Calculated properties

We ran LAK on r2SCAN geometries on an In atom (neighbours O at 2.12, 2.17, 2.21, 2.28 and 2.39 Å; H at 1.95 Å; nearest metal Ga at 3.07 Å; 1.95 Å from the defect) at an O vacancy holding two H (charge +1; as two H on metals; the missing O was bonded to 1 In and 3 Zn; nearest metals Zn at 1.8 Å, In at 2.0 Å, Zn at 2.1 Å, Zn at 3.0 Å and Zn at 3.1 Å) in InGaZnO$_{4}$ (amorphous, low density, 4.75 g/cm³) (remark: a learned potential made the glass; the structure isn't a minimum in HSE06; this form is never the stable one in HSE06) and found that its net s spin on the atom (in its PAW sphere) is 0.007 electrons, its net p spin on the atom (in its PAW sphere) is 0.010 electrons and its net d spin on the atom (in its PAW sphere) is 0.004 electrons.